First-principles data

crystal; symmetry; method; result
Rb2BaPu3O12; #2; r2SCAN+U; "E_hull 39 meV/atom; mass density 6.41 g/cm^3"
BaFeZnGa2; P4/mmm; r2SCAN; "Ba 5d PDOS at E_F (states/eV/Ba atom) 0.29; Fe 3d PDOS at E_F (states/eV/Fe atom) 0.14; Zn 3d PDOS at E_F (states/eV/Zn atom) 0.005; Ga 4s PDOS at E_F (states/eV/Ga atom) 0.003; Ga 4p PDOS at E_F (states/eV/Ga atom) 0.089"